compound; symmetry; system; functional; remark; result
monoclinic BiScO4; P2/c, No. 13; (11-1) slab; DFT (r2SCAN); with the H2O split; adsorption energy of H2O on a metal or metalloid ion -1.61 eV
orthorhombic CaScO(BO3); Pnma, No. 62; (210) slab; DFT (r2SCAN); -; "adsorption energy of H2O on a metal or metalloid ion -1.13 eV; adsorption energy of NH3 on a metal or metalloid ion -0.97 eV; adsorption energy of H2O on a metal or metalloid ion less that of NH3 -0.16 eV"
cubic V3MoO6; Ia-3, No. 206; (111) slab, on: cation; r²SCAN+U; with the H2O split; "adsorption energy of H2O on a metal or metalloid ion -1.57 eV; adsorption energy of H2O on a metal or metalloid ion less that of NH3 -0.22 eV"
monoclinic Ba3Fe10SnO20; C2/m, No. 12; (100) slab; r²SCAN+U; with the H2O split; "adsorption energy of H2O on a metal or metalloid ion -1.99 eV; adsorption energy of CO on a metal or metalloid ion less that of H2O 1.70 eV"
monoclinic KCrV2O7; P2/c, No. 13; (100) slab; r²SCAN+U; -; "adsorption energy of H2O on a metal or metalloid ion -0.71 eV; adsorption energy of NH3 on a metal or metalloid ion -0.52 eV; adsorption energy of H2O on a metal or metalloid ion less that of NH3 -0.19 eV"
K2PbO3; Cmc21; (100) surface, on: cation; DFT (r2SCAN); with the H2O split; "adsorption energy of H2O on a metal or metalloid ion -1.06 eV; adsorption energy of H2O on a metal or metalloid ion less that of NH3 -0.42 eV"
rh-indium sesquioxide; -; (01-12) slab; DFT (r2SCAN); with the H2O split; "adsorption energy of H2O on a metal or metalloid ion -1.30 eV; adsorption energy of H2O on a metal or metalloid ion less that of NH3 -0.04 eV"
stillwellite-type lanthanum borogermanate; P31, No. 144; (10-10) slab; DFT (r2SCAN); with the H2O split; "adsorption energy of H2O on a metal or metalloid ion -1.59 eV; adsorption energy of H2O on a metal or metalloid ion less that of NH3 -0.53 eV"
HfGeO4; I41/a; (001) surface; DFT (r2SCAN); -; "adsorption energy of H2O on a metal or metalloid ion -1.02 eV; adsorption energy of NH3 on a metal or metalloid ion -1.08 eV; adsorption energy of H2O on a metal or metalloid ion less that of NH3 0.06 eV"
ScAlO3 perovskite; Pnma; (121) surface; DFT (r2SCAN); with the H2O split; "adsorption energy of H2O on a metal or metalloid ion -2.35 eV; adsorption energy of H2O on a metal or metalloid ion less that of NH3 -0.99 eV"
monoclinic CoMnSb2O6; C2/c, No. 15; (101) slab; r²SCAN+U; with the H2O split; adsorption energy of H2O on a metal or metalloid ion -2.18 eV
orthorhombic iron dititanate; Cmcm, No. 63; (023) slab, on: cation; r²SCAN+U; -; "adsorption energy of H2O on a metal or metalloid ion -0.78 eV; adsorption energy of NH3 on a metal or metalloid ion -0.99 eV; adsorption energy of H2O on a metal or metalloid ion less that of NH3 0.21 eV"